Computed values

HISS + transition-state theory with r2SCAN prefactors predicts that interstitial H in amorphous In-W oxide (In:W = 5:1) (165-atom sample no. 6) (remark: a learned potential made the glass; the activation energy is too high, to judge by measurements on In-Ga-Zn oxides) has a diffusion activation energy of the defect (charge state +1, 100–400 °C) of 1.71 eV and a base-10 logarithm of the diffusivity prefactor D0 in cm²/s in the +1 charge state, 100–400 °C of 0.2.
HSE06 (relaxed in HSE06) + transition-state theory with r2SCAN prefactors gives H_i defect in amorphous In-Hf-Zn oxide, cation ratio In:Hf:Zn = 3:1:2 (structure 1, 145 atoms per cell) (remark: a learned potential made the glass; the activation energy is too high, to judge by measurements on In-Ga-Zn oxides) a diffusion activation energy of the defect (charge state +1, 100–400 °C) of 1.13 eV and a base-10 logarithm of the diffusivity prefactor D0 in cm²/s in the +1 charge state, 100–400 °C of -2.0.